Calculated properties

Within r²SCAN+rVV10, ordered W0.5Mo0.5Te2 [P-6m2, No. 187] is found to have an E_f of -0.19 eV per atom. Within DFT (PBEsol), CuBiTe2 [R-3m, No. 166] is found to have an E_f of -0.06 eV per atom. As measured, CuBiTe2 (phase not stated) has a formation enthalpy of -61.3 kJ/mol (298 K, EMF).